Task: estimate the r2SCAN+rVV10 result for Y4PbSb3 (I4/mmm).
Answer: mean atomic volume 29.8 Å^3/atom

Q: What does r2SCAN+rVV10 give for La<sub>3</sub>Bi<sub>5</sub>O<sub>8</sub>I<sub>4</sub>Cl<sub>4</sub> (Cmm2, No. 35)?
A: The mean atomic volume is 22.1 Å^3/atom.

Task: estimate the r2SCAN result for Gd<sub>2</sub>MgHfO<sub>6</sub> (P2<sub>1</sub>/m, No. 11).
Answer: mean atomic volume 12.4 Å^3/atom

Q: What does r2SCAN give for TaNiP (Pnma, No. 62)?
A: The mean atomic volume is 12.7 Å^3/atom.

Q: What does r2SCAN give for Co<sub>2</sub>Pd<sub>2</sub>Pt (Cmcm, No. 63)?
A: The mean atomic volume is 13.6 Å^3/atom.

Task: estimate the r2SCAN+rVV10 result for Al<sub>4</sub>BiSb<sub>3</sub> (I-42m, No. 121).
Answer: mean atomic volume 29.8 Å^3/atom

Q: What does r2SCAN+rVV10 give for ZrNiGa<sub>23</sub>Al<sub>8</sub>Sb<sub>32</sub> (Cm, No. 8)?
A: The mean atomic volume is 28.4 Å^3/atom.

Q: What does r2SCAN give for KBa<sub>7</sub>Ir<sub>4</sub>Ta<sub>4</sub>O<sub>24</sub> (P-43m, No. 215)?
A: The mean atomic volume is 13.2 Å^3/atom.